compound	system	method	remark	result
aqueous cleavage of the Si-Ge bond of SiH2-Ge on an edge of a ten-atom cage cut from silicon and capped with H, as on a (100) face, with Si elsewhere (a cluster model of SiGe) by water	3 further explicit waters, in pure water, direct path with no adduct	r²SCAN-D4/SMD//B3LYP-D4	this method missed its lab check; ωB97M-V's barriers for Ge and SiGe are far above those from measured etch rates	Gibbs energy barrier at 25 °C (largest rise from the reactants or any minimum reached first) 91.1 kJ/mol; log10 of the Eyring rate per bond in s⁻¹ (25 °C, in pure water) -3.2
aqueous-phase scission of the tungsten–oxygen bond in WO$_2$(OH)-OWO$_2$OH (a molecular model for WO$_3$) by H$_3$PO$_4$	no further explicit waters, etchant at 1 mol/L, an alternative to the lowest path found, a path on which the metal first binds the new group	ωB97M-V/SMD//B3LYP-D4	this method missed its lab check; the metal has fewer neighbors than in many solids, so may react far more easily than its film; the metal may hold too few waters; ωB97M-V's barriers on metals are below measured ones; forms with a further bridge, which can be much lower, were left out	Gibbs energy barrier at 25 °C (largest rise from the reactants or any minimum reached first) 34.2 kJ/mol
aqueous cleavage of the Si-As bond of SiF3-AsH2 (a cluster model of arsenic-doped silicon) by F⁻	3 further explicit waters, etchant at 1 mol/L, associative path	r²SCAN-D4/SMD//B3LYP-D4	this method missed its lab check	Gibbs energy barrier at 25 °C (largest rise from the reactants or any minimum reached first) 41.1 kJ/mol; log10 of the Eyring rate per bond in s⁻¹ (25 °C, 1 mol/L of etchant) 5.6
aqueous cleavage of the Si-Si bond of SiH(OSiH3)(SiH3)-SiH3 (a cluster model of silicon's native oxide) by HF with H3O⁺	3 further explicit waters, etchant at 1 mol/L, its parts already together, direct path with no adduct	PBE0-D3(BJ)/SMD//B3LYP-D4	this method missed its lab check	Gibbs energy barrier at 25 °C (largest rise from the reactants or any minimum reached first) 129.8 kJ/mol; log10 of the Eyring rate per bond in s⁻¹ (25 °C, 1 mol/L of preassociated etchant) -9.9
the aqueous cleavage of the Ga-O bond of GaCl2(H2O)-OGa(OH)2(H2O) (a cluster model of Ga2O3) by HF with H3O⁺	3 further explicit waters, etchant at 1 mol/L, its parts already together, a path on which the metal first binds the new group	ωB97M-V/C-PCM//B3LYP-D4	this method missed its lab check; rough, as its top isn't a saddle; the metal has fewer neighbors than in many solids, so may react far more easily than its film; the metal may hold too few waters; ωB97M-V's barriers on metals are below measured ones; forms with a further bridge, which can be much lower, were left out	Gibbs energy barrier at 25 °C (largest rise from the reactants or any minimum reached first) 25.6 kJ/mol; log10 of the Eyring rate per bond in s⁻¹ (25 °C, 1 mol/L of preassociated etchant) 8.3
aqueous-phase Si-N cleavage by HF + H$_3$PO$_4$ in Si(OH)F$_2$-NHSiH$_3$ (SiN cluster model)	3 further explicit waters, etchant at 1 mol/L, its parts already together, associative path	ωB97M-V/C-PCM//B3LYP-D4	this method missed its lab check; ωB97M-V's Si-N barriers are far below those from measured etch rates	Gibbs energy barrier at 25 °C (largest rise from the reactants or any minimum reached first) 51.2 kJ/mol; log10 of the Eyring rate per bond in s⁻¹ (25 °C, 1 mol/L of preassociated etchant) 3.8
cleavage of the SiF$_2$-O Si-O bond in ring SiF$_2$O(SiH$_2$O) (strained-SiO$_2$ cluster model) by HF in the presence of H$_3$O⁺, in water	3 further explicit waters, etchant at 1 mol/L, its parts already together, an alternative to the lowest path found, associative path	r²SCAN-D4/SMD//B3LYP-D4	this method missed its lab check; rough, as a constrained structure stands in for a saddle	Gibbs energy barrier at 25 °C (largest rise from the reactants or any minimum reached first) 33.7 kJ/mol
the aqueous cleavage of the Si-H bond of SiH2(GeH3)-H (a cluster model of SiGe) by HF2⁻ with NH4⁺	3 further explicit waters, etchant at 1 mol/L, its parts already together, associative path	r²SCAN-D4/SMD//B3LYP-D4	this method missed its lab check	Gibbs energy barrier at 25 °C (largest rise from the reactants or any minimum reached first) 70.0 kJ/mol; log10 of the Eyring rate per bond in s⁻¹ (25 °C, 1 mol/L of preassociated etchant) 0.5
the aqueous cleavage of the Si-F bond of Si(SiH3)3-F (a cluster model of silicon after a halogen's etch) by water	no further explicit waters, etchant at 1 mol/L, direct path with no adduct	PBE0-D3(BJ)/SMD//B3LYP-D4	this method missed its lab check	Gibbs energy barrier at 25 °C (largest rise from the reactants or any minimum reached first) 130.2 kJ/mol; log10 of the Eyring rate per bond in s⁻¹ (25 °C, in pure water) -10.0
Si-N hydrolysis step in acidic wet etching of SiCN (modeled by the SiF$_3$-NHSi(CH$_3$)$_3$ cluster) with aqueous H$_3$O⁺	3 further explicit waters, etchant at 1 mol/L, associative path	PBE0-D3(BJ)/SMD//B3LYP-D4	this method missed its lab check; probably too high, as the hydronium must stay beside the bond; ωB97M-V's Si-N barriers are far below those from measured etch rates	Gibbs energy barrier at 25 °C (largest rise from the reactants or any minimum reached first, even off the path) 52.0 kJ/mol; log10 of the Eyring rate per bond in s⁻¹ (25 °C, 1 mol/L of etchant) 3.7
breaking of the Nb-O bond in a cluster model of Nb2O5, NbO(OH)2-ONbO(OH)2, on reaction with HF in the aqueous phase	3 added explicit waters, c(etchant) = 1 mol/L, via initial addition of the new group to the metal	ωB97M-V/C-PCM//B3LYP-D4	this method missed its lab check; the metal has fewer neighbors than in many solids, so may react far more easily than its film; the metal may hold too few waters; ωB97M-V's barriers on metals are below measured ones; forms with a further bridge, which can be much lower, were left out	Gibbs energy barrier at 25 °C (largest rise from the reactants or any minimum reached first) 42.6 kJ/mol; log10 of the Eyring rate per bond in s⁻¹ (25 °C, 1 mol/L of etchant) 5.3
hydrolysis of the Si–O bond in the SiGe cluster model SiH$_2$(GeH$_3$)-OH by H2O in aqueous solution	3 further explicit waters, in pure water, an alternative to the lowest path found, direct path with no adduct	DLPNO-CCSD(T)/CBS//B3LYP-D4 plus ωB97M-V/SMD solvation	this method missed its lab check	Gibbs energy barrier at 25 °C (largest rise from the reactants or any minimum reached first) 106.2 kJ/mol
Si–N bond cleavage in Si(CH$_3$)(NH$_2$)$_2$-NHSiH$_3$ (a cluster model of SiCN) by H$_2$PO$_4$⁻ in aqueous solution	3 further explicit waters, etchant at 1 mol/L, associative path	r²SCAN-D4/SMD//B3LYP-D4	this method missed its lab check; probably overstates the barrier, as another protonated group would leave first; ωB97M-V's Si-N barriers are far below those from measured etch rates	Gibbs energy barrier at 25 °C (largest rise from the reactants or any minimum reached first, even off the path) 38.8 kJ/mol; log10 of the Eyring rate per bond in s⁻¹ (25 °C, 1 mol/L of etchant) 6.0
Si–N bond cleavage in Si(CH$_3$)(NH$_2$)$_2$-NHSiH$_3$ (a cluster model of SiCN) by aqueous F⁻ in the presence of NH$_4$⁺	3 further explicit waters, etchant at 1 mol/L, its parts already together, an alternative to the lowest path found, associative path	PBE0-D3(BJ)/SMD//B3LYP-D4	this method missed its lab check; ωB97M-V's Si-N barriers are far below those from measured etch rates	Gibbs energy barrier at 25 °C (largest rise from the reactants or any minimum reached first) 78.4 kJ/mol
the aqueous cleavage of the Si-N bond of Si(OSiH3)(NH2)2-NHSiH3 (a cluster model of silicon oxynitride) by water	3 further explicit waters, in pure water, an alternative to the lowest path found, associative path	r²SCAN-D4/SMD//B3LYP-D4	this method missed its lab check; ωB97M-V's Si-N barriers are far below those from measured etch rates	Gibbs energy barrier at 25 °C (largest rise from the reactants or any minimum reached first) 67.9 kJ/mol
oxidation in aqueous solution of the Si-Si bond in SiHF-Si on an edge of a ten-silicon-atom cage capped with H, mimicking a (100) face, by H$_2$O$_2$ together with NH$_3$	3 further explicit waters, etchant at 1 mol/L, its parts already together, multistep oxidation	ωB97M-V/SMD//B3LYP-D4	this method missed its lab check	Gibbs energy barrier at 25 °C (largest rise from the reactants or any minimum reached first) 25.5 kJ/mol; log10 of the Eyring rate per bond in s⁻¹ (25 °C, 1 mol/L of preassociated etchant) 8.3
the aqueous cleavage of the Sn-O bond of Sn(CH3)(OH)2-OSn(OH)2CH3 (a cluster model of a tin-oxo resist) by HF	3 further explicit waters, etchant at 1 mol/L, a path on which the metal first binds the new group	r²SCAN-D4/SMD//B3LYP-D4	this method missed its lab check; the metal has fewer neighbors than in many solids, so may react far more easily than its film; the metal may hold too few waters; ωB97M-V's barriers on metals are below measured ones; forms with a further bridge, which can be much lower, were left out	Gibbs energy barrier at 25 °C (largest rise from the reactants or any minimum reached first) 25.2 kJ/mol; log10 of the Eyring rate per bond in s⁻¹ (25 °C, 1 mol/L of etchant) 8.4
Si–O bond cleavage in Si(OSiH$_3$)(OH)$_2$-OSiH$_3$ (a cluster model of SiO$_2$) by HF$_2$⁻ in aqueous solution	6 further explicit waters, etchant at 1 mol/L, associative path	ωB97M-V/C-PCM//B3LYP-D4	this method missed its lab check	Gibbs energy barrier at 25 °C (largest rise from the reactants or any minimum reached first) 51.7 kJ/mol; log10 of the Eyring rate per bond in s⁻¹ (25 °C, 1 mol/L of etchant) 3.7
hydrolysis of the Si–O bond in the SiO$_2$ cluster model Si(OSiH$_3$)F$_2$-OSiH$_3$ by H2O in aqueous solution	6 further explicit waters, in pure water, an alternative to the lowest path found, associative path	ωB97M-V/SMD//B3LYP-D4	this method missed its lab check	Gibbs energy barrier at 25 °C (largest rise from the reactants or any minimum reached first) 44.1 kJ/mol
aqueous Zr–N bond cleavage by H2O in ZrF$_3$-NH$_2$ (oxidized Zr nitride surface cluster)	3 further explicit waters, in pure water, hydrolysis	LC-ωPBE-D3(BJ)/SMD//B3LYP-D4	this method missed its lab check; the metal has fewer neighbors than in many solids, so may react far more easily than its film; the metal may hold too few waters; ωB97M-V's barriers on metals are below measured ones	Gibbs energy barrier at 25 °C (largest rise from the reactants or any minimum reached first) 52.9 kJ/mol; log10 of the Eyring rate per bond in s⁻¹ (25 °C, in pure water) 3.5
the aqueous cleavage of the Si-N bond of Si(NH2)F2-N(SiH3)2 (a cluster model of silicon nitride) by OH⁻ with N(CH3)4⁺	3 further explicit waters, etchant at 1 mol/L, its parts already together, an alternative to the lowest path found, associative path	r²SCAN-D4/SMD//B3LYP-D4	this method missed its lab check; ωB97M-V's Si-N barriers are far below those from measured etch rates	Gibbs energy barrier at 25 °C (largest rise from the reactants or any minimum reached first) 59.0 kJ/mol
aqueous cleavage of the Si-B bond of SiH2(OH)-BH3⁻ (a cluster model of boron-doped silicon) by OH⁻ with N(CH3)4⁺	3 further explicit waters, etchant at 1 mol/L, its parts already together, direct path with no adduct	ωB97M-V/SMD//B3LYP-D4	this method missed its lab check	Gibbs energy barrier at 25 °C (largest rise from the reactants or any minimum reached first) 142.0 kJ/mol; log10 of the Eyring rate per bond in s⁻¹ (25 °C, 1 mol/L of preassociated etchant) -12.1
Ge–O bond-breaking reaction Ge(OH)$_3$-OSiH$_3$ + F⁻ in water (SiGe oxide cluster model)	no further explicit waters, etchant at 1 mol/L, associative path	ωB97M-V/SMD//B3LYP-D4	this method missed its lab check; with so few waters the barrier may be far off	Gibbs energy barrier at 25 °C (largest rise from the reactants or any minimum reached first) 72.5 kJ/mol; log10 of the Eyring rate per bond in s⁻¹ (25 °C, 1 mol/L of etchant) 0.1
NH$_2$O⁻-induced Si–Si cleavage of SiHF$_2$-SiH$_3$ in water (cluster model for Si)	3 further explicit waters, etchant at 1 mol/L, associative path	LC-ωPBE-D3(BJ)/SMD//B3LYP-D4	this method missed its lab check	Gibbs energy barrier at 25 °C (largest rise from the reactants or any minimum reached first) 57.8 kJ/mol; log10 of the Eyring rate per bond in s⁻¹ (25 °C, 1 mol/L of etchant) 2.7